HSE gives Ca on Hf's site next to Sn on Hf's site in monoclinic HfO2 [P21/c] (remark: some electrons of Ca_Hf–Sn_Hf(-4) may be the host's own) a binding energy (positive if they attract) (Fermi level at the conduction band's bottom) of -0.65 eV.